First-principles data

vdW-DF predicts that a substitutional Li impurity at the Si site (Li$_{Si}$) (next to 1 C) in Ge$_5$Si$_2$C$_9$ (Pm) (25% Li doping) has a mean density of states in a window of roughly ±0.4 eV centred on E$_F$ of 0.149 states/eV per atom.